With r2SCAN+rVV10, we obtain for cubic Sc2AgHg (space group Fm-3m, #225) a density ρ of 8.12 g/cm3, a formation energy with respect to competing phases of 4 meV/atom, an atomization energy per atom of 3.49 eV per atom and a DOS at EF of 0.71 per eV per atom.

With r²SCAN, we obtain for CrB-type ScGa (remark: the magnetic order is undecided) a net magnetic moment μ of 0.10 μB/atom.